First-principles data

r²SCAN+rVV10 run on Pd (001)/MoSi₂ (110) stack finished: metal–substrate distance = 2.08 Å
r²SCAN+rVV10 run on Au (111)/anatase-type TiO₂ (101) stack (remark: this method failed a lab check: a work of adhesion's change between two substrates) finished: interfacial work of separation = 0.58 J m-2, W_ad (capped at 2γ_metal) = 0.58 J m-2, contact angle θ = 122 degrees; vs observed: Au on TiO2: work of adhesion 0.71 J/m² ((110) face, solid metal particles, ultrahigh vacuum, HRSEM particle shape)
HSE06 run on tin substituted for aluminum or gallium at the interface between Al₀.₂₅Ga₀.₇₅N and the GaN(0001) substrate, 2.85×10¹⁴ per cm² finished: ΔE_seg (GaN bulk → interface) = 0.03 eV, ΔE_seg (Al₀.₂₅Ga₀.₇₅N bulk → interface) = -0.07 eV, site-energy difference ΔE (Al₀.₂₅Ga₀.₇₅N interior − GaN interior) = 0.09 eV
r²SCAN+rVV10 run on P63mc ZnO(10-10) on Pbca HfO2(001) finished: interfacial work of separation = 1.57 J m-2, shortest nearest-neighbour distance across the interface = 1.94 Å, interface dipole potential = -0.52 eV
r2SCAN run on crystalline W on a HfO₂ substrate (remark: a learned potential made the glass; this method failed its lab check) finished: eWF = 3.946 eV
r²SCAN+rVV10 run on tetragonal InGaSb₂ (100) [zincblende (110)] on tetragonal SnO (001) finished: interfacial work of separation = 0.25 J m-2, shortest nearest-neighbour distance across the interface = 3.55 Å, interface dipole potential = 0.10 eV
r²SCAN+rVV10 with HSE06 band edges run on tetragonal PdS (110) deposited on orthorhombic YF₃ (010) finished: valence band offset E_v(PdS) − E_v(YF₃) = 3.55 eV, conduction band offset E_c(PdS) − E_c(YF₃) = -5.88 eV
r²SCAN+rVV10 run on In (101)/N-terminated ε-TaN-type TaN (112̄1) stack finished: interfacial work of separation = 1.42 J m-2, W_ad (capped at 2γ_metal) = 1.03 J m-2, contact angle θ = 0 degrees, metal–substrate distance = 1.88 Å
r²SCAN with HSE06 band edges run on In on a ZrO₂ substrate (remark: a learned potential made the glass; doubtful) finished: p-type SBH = 3.903 eV
r²SCAN+rVV10 with HSE06 band edges run on P4/mmm FePd(001) on P63mc GaN(11-20) (remark: this method failed a lab check: a barrier's change between two metals on one substrate) finished: n-type SBH = 0.84 eV, p-type SBH = 2.36 eV
r²SCAN+rVV10 run on Mn5Si3-type Ti₅Si₃ (0001) on trigonal SnSe₂ (0001) finished: shortest nearest-neighbour distance across the interface = 2.47 Å, interface dipole potential = -2.39 eV
r²SCAN+rVV10 with HSE06 band edges run on P63/mmc Hf(0001) on Cmcm InVO4(010) (remark: this method failed a lab check: a barrier's change between two metals on one substrate) finished: n-type SBH = 1.23 eV, p-type SBH = 3.42 eV